The (110) face of Hg2SeTe (Pmn2_1) (12.0 Å thick film) was studied in r2SCAN meta-GGA, where its surface energy per unit area equals 0.2 J m⁻².

Within r2SCAN meta-GGA, ruthenium at the cobalt position (Ru_Co) in Mo2Ir3Co3 (P-6m2) (1 in every 9 substituted) is found to have a cell length a of 5.378 angstrom, a lattice parameter c of 4.265 angstrom, an avg. dopant–NN distance (12 neighbors) of 2.677 angstrom and a per-atom volume change ΔV/V0 of 0.788 %.

Within HSE06 hybrid DFT, the (11-20) face of TlCoBiCl6 (P312) (6.7 Å thick film) is found to have a surface energy per unit area of 0.0 J m⁻².

Within DFT-LDA, WTe3O12 (R-3) is found to have a theoretical bandgap energy of 1.7 eV.

Within DFT (PBEsol), the (010) face of CoGa2Al6 (Immm) (11.9 Å thick film) is found to have a workfunction of 4.2 eV.

Within r2SCAN meta-GGA, a (100) slab of HfRhPtIn (thickness ≈ 8 Å, Ga substituted for the outermost In) is found to have a workfunction of 4.3 eV.

Within HSE06 hybrid DFT, Mg2Cd4S3Se3 (P3m1) is found to have a theoretical largest gap near EF of 2.037 eV and a theoretical occupied-unoccupied gap of 2.037 eV.

Si substituting for C (next to 3 Ta and 3 Ti) in TiTa5Al2C4 (P-3m1) (25% Si) was studied in r2SCAN meta-GGA, where its cell length a equals 3.062 angstrom, its lattice parameter c equals 20.65 angstrom, its avg. dopant–NN distance (6 neighbors) equals 2.717 angstrom and its per-atom volume change ΔV/V0 equals 6.957 %.

Within r2SCAN meta-GGA, sodium at the rubidium position (Na_Rb) (site 1 of 3) in Rb3KAu2Sb2 (Pm) (1 in every 12 substituted) is found to have a cell length a of 6.598 angstrom, a unit-cell parameter b of 6.795 angstrom, a lattice parameter c of 6.798 angstrom, an avg. dopant–NN distance (15 neighbors) of 3.942 angstrom and a per-atom volume change ΔV/V0 of -1.833 %.

Within r2SCAN meta-GGA, the (001) surface of TlMnCl3 (Pnma) (21.7 Å film) is found to have a surface energy per unit area of 0.2 J m⁻².

SrCa2Au (Pnma) was studied in PET-MAD-S 1.6 (machine-learned potential), where its atomic volume equals 35 Å³ per atom.

Within HSE06 hybrid DFT, the (110) surface of Hf3Zr2C5 (I4/mmm) (4.6 Å film) is found to have an electronic DOS in a window of about ±0.2 eV centered on the Fermi energy of 0.052 states/eV per atom.